DFT results

* Mg2In (space group I4/mmm): GGA-PBEsol formation energy -0.1 eV per atom
* Be3 Cu2 Hf1 (space group P6/mmm, hexagonal): r²SCAN formation energy -0.2 eV per atom
* B2 C2 Ir1 Li3 (space group R-3m, rhombohedral): r²SCAN formation energy -0.4 eV per atom
* Br2 Mo1 O2 (space group Cc, monoclinic): optB86b-vdW formation energy -1.4 eV per atom [expt.: Br2 Mo1 O2 (phase not stated): formation enthalpy = -150.4 kcal/mol (298 K)]
* B2 Ir3 U1 (space group P6/mmm, hexagonal): r²SCAN formation energy -0.6 eV per atom
* Ge1 Nb1 Pd1 (space group Pnma, orthorhombic): r²SCAN formation energy -0.5 eV per atom
* Br2 Cl2 Hf1 (space group P2/c, monoclinic): r2SCAN+rVV10 formation energy -1.9 eV per atom
* Cu3 Li1 N2 Na2 (space group C2/m, monoclinic): r²SCAN formation energy -0.1 eV per atom